HSE06 + spin-orbit coupling gives electrons in LaSb3O9 (No. 63) a peak τ-scaled power factor σS²/τ at room temperature of 2.5 ×10¹⁰ W/(m K² s), a peak τ-scaled power factor σS²/τ at 600 K of 7.0 ×10¹⁰ W/(m K² s) and a peak τ-scaled power factor σS²/τ at 900 K of 13 ×10¹⁰ W/(m K² s).
HSE06 + spin-orbit coupling predicts that electrons in ordered K1.5Na0.5PO3F (No. 164) has a peak τ-scaled power factor σS²/τ at room temperature of 3.0 ×10¹⁰ W/(m K² s), a peak τ-scaled power factor σS²/τ at 600 K of 8.5 ×10¹⁰ W/(m K² s) and a peak τ-scaled power factor σS²/τ at 900 K of 15 ×10¹⁰ W/(m K² s).
r²SCAN + spin-orbit coupling predicts that holes in PdF4 (No. 43) (remark: The undoped crystal's own electrons and holes change the coefficient by 10 μV/K or more up to 10¹⁹ per cm³ at 900 K, and the second set's often at heavier doping and lower temperature too. Those values hang on the gap, and on giving electrons and holes the same relaxation time. r2SCAN usually makes a gap too narrow. HSE06 gives these bands a gap of 2.97 eV; The holes are so heavy that they may hop rather than move in bands, which the calculation assumes) has a peak τ-scaled power factor σS²/τ at room temperature of 11 ×10¹⁰ W/(m K² s), a peak τ-scaled power factor σS²/τ at 600 K of 14 ×10¹⁰ W/(m K² s) and a peak τ-scaled power factor σS²/τ at 900 K of 15 ×10¹⁰ W/(m K² s).
r²SCAN + spin-orbit coupling gives holes in Sr3In2P4 (No. 58) (remark: The undoped crystal's own electrons and holes change the coefficient by 10 μV/K or more up to 10¹⁸ per cm³ at 900 K, and the second set's often at heavier doping and lower temperature too. Those values hang on the gap, and on giving electrons and holes the same relaxation time. r2SCAN usually makes a gap too narrow. HSE06 gives these bands a gap of 1.33 eV) a peak τ-scaled power factor σS²/τ at room temperature of 6.0 ×10¹⁰ W/(m K² s), a peak τ-scaled power factor σS²/τ at 600 K of 17 ×10¹⁰ W/(m K² s) and a peak τ-scaled power factor σS²/τ at 900 K of 29 ×10¹⁰ W/(m K² s).
r²SCAN + spin-orbit coupling gives electrons in Cu2CdSiSeS3 (No. 8) a peak τ-scaled power factor σS²/τ at room temperature of 1.7 ×10¹⁰ W/(m K² s), a peak τ-scaled power factor σS²/τ at 600 K of 5.3 ×10¹⁰ W/(m K² s) and a peak τ-scaled power factor σS²/τ at 900 K of 15 ×10¹⁰ W/(m K² s).
HSE06 + spin-orbit coupling predicts that holes in Zn3Al2Te6 (No. 146) has a peak τ-scaled power factor σS²/τ at room temperature of 6.6 ×10¹⁰ W/(m K² s), a peak τ-scaled power factor σS²/τ at 600 K of 17 ×10¹⁰ W/(m K² s) and a peak τ-scaled power factor σS²/τ at 900 K of 28 ×10¹⁰ W/(m K² s).
r²SCAN + spin-orbit coupling gives holes in FeP3 (No. 2) (remark: The undoped crystal's own electrons and holes change the coefficient by 10 μV/K or more up to 10¹⁸ per cm³ at 600 K and up to 10¹⁹ at 900 K, and the second set's often at heavier doping and lower temperature too. Those values, of which some even have their sign reversed, hang on the gap, and on giving electrons and holes the same relaxation time. r2SCAN usually makes a gap too narrow) a peak τ-scaled power factor σS²/τ at room temperature of 7.8 ×10¹⁰ W/(m K² s), a peak τ-scaled power factor σS²/τ at 600 K of 15 ×10¹⁰ W/(m K² s) and a peak τ-scaled power factor σS²/τ at 900 K of 20 ×10¹⁰ W/(m K² s).
r²SCAN + spin-orbit coupling predicts that holes in Tl2Au2P2Se6 (No. 12) (remark: The undoped crystal's own electrons and holes change the coefficient by 10 μV/K or more up to 10¹⁸ per cm³ at 900 K, and the second set's often at heavier doping and lower temperature too. Those values hang on the gap, and on giving electrons and holes the same relaxation time. r2SCAN usually makes a gap too narrow. HSE06 gives these bands a gap of 1.55 eV) has a peak τ-scaled power factor σS²/τ at room temperature of 11 ×10¹⁰ W/(m K² s), a peak τ-scaled power factor σS²/τ at 600 K of 22 ×10¹⁰ W/(m K² s) and a peak τ-scaled power factor σS²/τ at 900 K of 27 ×10¹⁰ W/(m K² s).